First-principles data

formula & space group & theory & remark & energy of mixing ΔE$_{mix}$ (reference states: BaRuPF and BaRuAsF, both in space group P4/nmm) [meV per atom] \\
\hline
Ba$_2$Ru$_2$AsPF$_2$ & Imma, #74 & OFR2 & doubtful: it includes the strain energy of another functional's geometry & -0.931 \\